{"formula": "amorphous Al2O3 with 7.2 OH per nm²", "case": "reaction O-H* + AlMe3 → O-AlMe2* + CH4 (AlMe3 = trimethylaluminium) at a full inhibitor layer of bis(dimethylamino)dimethylsilane (bound by SiMe2(NMe2)2 + H* → SiC4H12N* + C2H7N; 1.8 per nm²), 1.11 nm² cell, gas at 10 Pa", "xc": "transition-state theory on optB88-vdW//r2SCAN+rVV10", "remark": "not checked against measurements; one patch of a glass that a learned potential made; the slab has a lower form; with estimated vibrations", "Arrhenius activation energy at 250 °C, relative to the adsorbed state [eV]": 1.09, "log10 of the first-order rate constant for reaction of the adsorbed species, in s⁻¹, at 250 °C": 2.6, "log10 of the reverse rate constant in s⁻¹ at 250 °C": -8.3, "kB T² d ln k_des/dT for the gaseous product at 250 °C [eV]": 0.17, "log10(k_des/s⁻¹) of the gaseous product at 250 °C": 11.5, "log10 of the reaction probability at 250 °C": -1.3}